Simulation summary

| compound | case | functional | remark | result |
|---|---|---|---|---|
| β-Si3N4(0001) (NH2: 6.0 nm⁻², NH: 6.0 nm⁻²) | etch step (*N)2(*NH)TiF + H2O(g) → (*N)2TiF(OH)···*NH2 (H2O adding across the Ti-N back bond (to *NH); Ti in place of the reacting Si atom), supercell cross-section 1.50 nm² | HSE06-D3(BJ)//r2SCAN+rVV10 with a CCSD(T) cluster correction | not checked against measurements | adsorption energy before reaction (negative if bound) -0.52 eV; reaction energy (from the separated reactants to the product) -0.39 eV |
| gas-phase reaction La(OEt)3 + NH3 → La(NH2)(OEt)2 + EtOH | - | CCSD(T)//PBE0-D3(BJ) | not checked against measurements | reaction enthalpy at 298 K 86.7 kJ/mol |
| bare (100) surface of TiN | ordered monolayer of the amine C8H19N (R-NH2 → RNH2*, R = octyl) | r2SCAN+rVV10 on rev-vdW-DF2 geometries | not checked against measurements; a small difference, which magnifies errors | reaction energy per added molecule (on going from 3.20 to 3.74 per nm², negative if favourable) -1.4 eV; reaction energy per added molecule (on going from 3.74 to 4.48 per nm², negative if favourable) -1.1 eV |
| EI fragmentation C2H3 + e⁻ → [CH]⁺ + CH2 + 2e⁻ (gas phase) | parent molecule: vinyl radical | CCSD(T)//ωB97X-D3(BJ) | not checked against measurements | thermochemical threshold energy at 0 K 17.58 eV |
| Sc-doped wurtzite GaN with Sc on 41.7% of cation sites | (0001) growth plane, +1% biaxial strain, one quasi-random Ga28Sc20N48 simulation cell, free of domain walls | LDA | the same calculation in r2SCAN+rVV10 missed its lab check | piezoelectric constant d33,f of a clamped film (along its normal) 15.45 pm/V |
| amorphous HfO2 with 6.7 OH/nm² | reaction O-HfCl3* + H2O → O-HfCl2(OH)* + HCl (co-reactant's ligand exchange; following O-H* + HfCl4 → O-HfCl3* + HCl; the grafted Hf is bonded to one O and one OH of the surface), periodic surface cell, 1.19 nm² | r2SCAN+rVV10 | one patch of a glass that a learned potential made | length of the new Hf-O bond in the product 1.91 Å |
| amorphous indium gallium zinc oxide (In:Ga:Zn = 2:1:1 in atomic ratio) with interstitial hydrogen | Fermi level at the conduction band edge, relative to ½H2 | HISS | a learned potential made the glass; not checked against measurements | standard deviation over sites of the formation energy (charge +1) 0.26 eV; standard deviation over sites of the formation energy (charge -1, counting only the hydride at -1) 0.29 eV |
| non-crystalline SiC hydrogenated to 42 at.% H (cell formula Si40C44H60) | reaction Si-C + NH3 → Si-NH2 + H-C of one molecule with one Si-C bond, at one typical 1.88 Å bond of the attacked SiC4 unit, leaving-group C attached to 2 H and 2 Si, its other bonds at 107°, 108° and 111° to this one | PBE0-D3(BJ) on r2SCAN+rVV10 geometries | the glass is a bond-switching model | calculated gap of the cell at Γ (before the molecule comes) 4.32 eV; calculated gap of the cell at Γ (with the molecule beside it, before it reacts) 4.33 eV; calculated gap of the cell at Γ (at the transition state) 3.30 eV; calculated gap of the cell at Γ (in the product) 4.38 eV |
| Si(100)-2×1 with the dangling bond of every dimer atom saturated by one Cl | etch step (*Si)2(*SiCl)SiCl + MeOH(g) → (*Si)2(*SiCl)Si(OCH3) + HCl(g) (MeOH replacing Cl), supercell cross-section 1.18 nm² | HSE06-D3(BJ)//r2SCAN+rVV10 | its k-points omit Γ, so the gap may be too wide | lowest unoccupied level of the slab (after the step, with any gaseous product gone, relative to vacuum) -4.29 eV |
| bond scission of adsorbed CH3C(C)C(C)CH2 that gives CH2C(C)C(C)CH2* and H* on ruthenium (10-15) | - | harmonic transition-state theory on RPBE//rev-vdW-DF2 | - | log10 of the forward rate constant in s⁻¹ (200 °C) 3.3; log10 of the forward rate constant in s⁻¹ (300 °C) 4.9; log10 of the forward rate constant in s⁻¹ (400 °C) 6.1; log10 of the backward rate constant in s⁻¹ (300 °C, per site at unit coverages) 4.8 |
| amorphous In-Ga-Zn-O (In:Ga:Zn = 1:1:2) | O atom (bonded to 1 Ga and 2 Zn; 3.91 Å from the defect) at interstitial H (charge +1; as a hydroxyl; nearest metals In at 2.5 Å, In at 2.6 Å, Zn at 2.7 Å, In at 2.8 Å and Zn at 2.8 Å) | r²SCAN | not checked against measurements; a learned potential made the glass; without the cell's charged background, about 0.2 eV higher per unit of positive charge; with the core hole its sign may differ | initial-state O 1s binding-energy shift (relative to its element's mean in the defect-free film) -0.34 eV; initial-state O 1s binding-energy shift (relative to the same atom without the defect) 0.01 eV |
| the aqueous equilibrium [Ag(CN)3]²⁻ + CN⁻ ⇌ [Ag(CN)4]³⁻ | ligand, in any protonation state: cyanide | PBE0-D3(BJ)/SMD//B3LYP-D4 with 12 explicit outer waters | the same calculation in ωB97M-V/SMD missed its lab check; the method's mean absolute error on like measurements is 2.2 log units | log10 of the binding constant at 25 °C -4.9 |